We ran RPBE//rev-vdW-DF2 on high-temperature V₃O₅ (remark: not checked against measurements; open d shells are described poorly without a U) and found that its ΔGf(200 °C) from V(s) and O₂(g, 1 bar), harmonic approximation is -1.859 eV/atom, its ΔGf(300 °C) from V(s) and O₂(g, 1 bar), harmonic approximation is -1.800 eV/atom and its ΔGf(400 °C) from V(s) and O₂(g, 1 bar), harmonic approximation is -1.742 eV/atom.
We ran DFT (r2SCAN) on an O atom (bonded to 1 Ga and 2 Zn at 1.79 to 1.93 Å) in amorphous ternary oxide containing gallium and zinc in a mole ratio of 1 to 5 (defect-free quenched configuration #2) (remark: such values missed their lab check; a learned potential made the glass) and found that its ¹⁷O QCC (C_Q) is -3.60 MHz and its η (EFG) is 0.64.